Computed values

- Cr at the Σ3 symmetric tilt boundary with (112) boundary plane and [1-10] tilt axis in fcc Rh, substituting for Rh 3.6 Å from the boundary plane, one solute atom per 0.71 nm²: r2SCAN meta-GGA (remark: this method missed its lab check) solute segregation energy, referenced to a substitutional site in bulk Rh (negative values favour segregation) 0.03 eV